r2SCAN ΔSCF on r2SCAN+rVV10 geometries run on amorphous InGaZnO4 surface at a coverage of 6.9 OH per nm², surface Ga atom (bonded to 5 O; 4.4 Å below the adsorbate-free surface's top heavy atom) beside the adsorbed product of the step O-AlMeCl* + H2O → O-AlCl(OH)* + CH4 (earlier: AlMe2Cl monomer binds at O-H and loses Me as CH4), coverage 0.86 per nm² (remark: its lab check passed, but had no case like this; one small patch, and a learned potential made the glass; the surface is metastable, as it has a lower form; its calibration, in a metal, may not carry over; the product may have lower forms) finished: core-level Ga 2p3/2 binding energy (from the vacuum level of the adsorbate-free surface, calibrated to one measured line) = 1121.98 eV